crystal & symmetry & case & method & result & lab value \\
\hline
orthorhombic Sm$_3$B$_2$N$_4$ & Immm & - & GGA-PBE & mass density 7.54 g cm⁻³; energy relative to competing phases 0 meV per atom; DOS at E$_F$ 0.12 per eV per atom & - \\
tetragonal Zn$_2$CuBS$_4$ & I$\bar{4}$2m & - & r²SCAN & mass density 4.14 g cm⁻³; energy relative to competing phases 20 meV per atom; atomisation energy per atom 3.80 eV per atom & - \\
trigonal Nb$_2$BaO$_6$ & P$\bar{3}$c1 & ISPIN = 1 & r²SCAN & mass density 4.94 g cm⁻³; atomisation energy per atom 6.64 eV per atom & Nb2BaO6 (phase not stated): density = 5.44 g/cm³ \\
orthorhombic HfBaF$_6$ & Cmme & - & r²SCAN & mass density 6.01 g cm⁻³; energy relative to competing phases 9 meV per atom; atomisation energy per atom 5.89 eV per atom & - \\
monoclinic PdNiP$_4$ & P2$_1$/c & - & r²SCAN & mass density 5.04 g cm⁻³; energy relative to competing phases 74 meV per atom; atomisation energy per atom 4.11 eV per atom & - \\
scheelite TcNaO$_4$ & - & - & GGA-PBE & mass density 3.44 g cm⁻³; energy relative to competing phases -182 meV per atom; atomisation energy per atom 5.09 eV per atom & - \\
TiO$_2$-II & Pbcn & - & GGA-PBE & mass density 4.22 g cm⁻³; energy relative to competing phases 33 meV per atom; atomisation energy per atom 6.86 eV per atom & density = 4.329 g/cm³ (TiO2 II (α-PbO2 type)); TiO2 (phase not stated): cohesive energy = 6.45 eV per atom (heats of formation) \\
tetragonal CrNi$_2$O$_5$ & I4$_1$/amd & - & r²SCAN+U & mass density 4.47 g cm⁻³ & - \\
cubic Be$_2$Cr & Fd$\bar{3}$m & - & r²SCAN & mass density 4.07 g cm⁻³; atomisation energy per atom 3.97 eV per atom & Be2Cr (P63/mmc): density = 4.34 g/cm³ (X-ray density) \\
UZrPN2 & P3m1 & - & r²SCAN & mass density 8.33 g cm⁻³; energy relative to competing phases 13 meV per atom; atomisation energy per atom 6.42 eV per atom; DOS at E$_F$ 0.18 per eV per atom & - \\
triclinic Fe$_2$K$_3$Ge$_2$S$_8$ & P$\bar{1}$ & - & r²SCAN & mass density 2.74 g cm⁻³; energy relative to competing phases 49 meV per atom; atomisation energy per atom 3.74 eV per atom; DOS at E$_F$ 0.65 per eV per atom & - \\
Ba2PdP2 & Immm & - & r²SCAN & mass density 5.71 g cm⁻³; energy relative to competing phases 49 meV per atom; atomisation energy per atom 4.10 eV per atom; DOS at E$_F$ 0.13 per eV per atom & - \\
tetragonal SrO$_2$ & I4/mmm & - & r²SCAN & mass density 4.76 g cm⁻³; atomisation energy per atom 4.58 eV per atom & density = 4.78 g/cm³ (tetragonal, 298 K) \\
triclinic Ni$_2$Ta$_5$Ge$_3$ & P1 & - & r²SCAN & mass density 13.33 g cm⁻³; energy relative to competing phases 90 meV per atom; atomisation energy per atom 6.40 eV per atom; DOS at E$_F$ 0.46 per eV per atom & - \\
rhombohedral CrF$_4$ & R$\bar{3}$ & - & r²SCAN & mass density 3.34 g cm⁻³; atomisation energy per atom 4.05 eV per atom & CrF4 (amorphous): density = 2.89 g/cm³ \\
hexagonal PbAuBa & P6$_3$/mmc & - & r²SCAN & mass density 9.10 g cm⁻³; atomisation energy per atom 3.45 eV per atom; DOS at E$_F$ 0.46 per eV per atom & - \\
MnV2O4 & Fd-3m & - & r²SCAN & mass density 4.83 g cm⁻³; energy relative to competing phases -39 meV per atom; atomisation energy per atom 5.90 eV per atom & density = 4.76 g/cm³ (cubic spinel, pycnometry) \\
rhombohedral Be$_3$BC & R$\bar{3}$m & - & r²SCAN+rVV10 & mass density 2.43 g cm⁻³; atomisation energy per atom 5.23 eV per atom; DOS at E$_F$ 0.026 per eV per atom & - \\
C14 Os$_2$Zr & - & - & GGA-PBE & mass density 15.40 g cm⁻³; energy relative to competing phases -27 meV per atom; atomisation energy per atom 8.06 eV per atom; DOS at E$_F$ 0.85 per eV per atom & - \\
Li2BC3 & P6/mmm & - & GGA-PBE & mass density 2.34 g cm⁻³; energy relative to competing phases 29 meV per atom; atomisation energy per atom 5.67 eV per atom; DOS at E$_F$ 0.13 per eV per atom & - \\
tetragonal ScBa$_3$S$_4$Br & I4/mcm & - & GGA-PBE & mass density 4.17 g cm⁻³; energy relative to competing phases 42 meV per atom; atomisation energy per atom 4.67 eV per atom & - \\
YCo5 & P6/mmm & - & r²SCAN & mass density 7.73 g cm⁻³; energy relative to competing phases 23 meV per atom; atomisation energy per atom 4.68 eV per atom; DOS at E$_F$ 1.35 per eV per atom & density = 7.6 g/cm³ (X-ray density) \\
hexagonal Al$_3$Ag$_2$IrLu$_3$ & P$\bar{6}$2m & - & r²SCAN & mass density 9.49 g cm⁻³; energy relative to competing phases 54 meV per atom; atomisation energy per atom 4.69 eV per atom; DOS at E$_F$ 0.66 per eV per atom & - \\
orthorhombic BiBaNa & Pnma & - & GGA-PBE & mass density 5.44 g cm⁻³; energy relative to competing phases 9 meV per atom; atomisation energy per atom 2.61 eV per atom & - \\
Ag(AsF6)F & Imma & - & r²SCAN & mass density 3.81 g cm⁻³; energy relative to competing phases -14 meV per atom; atomisation energy per atom 3.29 eV per atom & - \\
TmPtTl & P-62m & - & GGA-PBE & mass density 14.29 g cm⁻³; energy relative to competing phases 107 meV per atom; DOS at E$_F$ 0.77 per eV per atom & - \\
monoclinic Pd$_2$LiF$_6$ & C2/c & - & r²SCAN & mass density 5.12 g cm⁻³; energy relative to competing phases 15 meV per atom; atomisation energy per atom 3.51 eV per atom & - \\
orthorhombic TcVI$_6$ & Fdd2 & - & r²SCAN+rVV10 & mass density 5.23 g cm⁻³; atomisation energy per atom 3.00 eV per atom & - \\
cubic InHf$_3$C & Pm$\bar{3}$m & - & r²SCAN & mass density 12.07 g cm⁻³; energy relative to competing phases 111 meV per atom; atomisation energy per atom 6.36 eV per atom; DOS at E$_F$ 0.41 per eV per atom & - \\
monoclinic Zr$_5$N$_4$Se$_4$ & P2/m & - & r²SCAN & mass density 5.95 g cm⁻³; energy relative to competing phases 58 meV per atom; atomisation energy per atom 6.20 eV per atom & - \\
tetragonal TiRb$_3$Cl$_2$F$_4$ & P4/mmm & - & r²SCAN+U & mass density 3.34 g cm⁻³; energy relative to competing phases 22 meV per atom & - \\
monoclinic ZrNa$_2$Se$_3$ & C2/m & - & GGA-PBE & mass density 4.22 g cm⁻³; atomisation energy per atom 4.02 eV per atom & - \\